First-principles data

Q: What does DFT (r2SCAN) give for SrNiAlSi₂ (I4̄m2)?
A: The principal EFG component V_zz at the Sr site is 0.32 ×10²¹ V/m², the EFG asymmetry (Sr) is 0.00, the Sr quadrupolar coupling constant C_Q (absolute value) is 2.40 MHz, the highest-frequency Sr NQR line is 0.399 MHz, the principal EFG component V_zz at the Ni site is -0.41 ×10²¹ V/m² and the EFG asymmetry (Ni) is 0.00.

Task: estimate the r2SCAN+rVV10 result for NiSBr (Pmmn).
Answer: principal EFG component V_zz at the Ni site -5.66 ×10²¹ V/m², EFG asymmetry (Ni) 0.06, Ni quadrupolar coupling constant C_Q (absolute value) 22.2 MHz, highest-frequency Ni NQR line 11.1 MHz, principal EFG component V_zz at the S site -3.08 ×10²¹ V/m² and EFG asymmetry (S) 0.88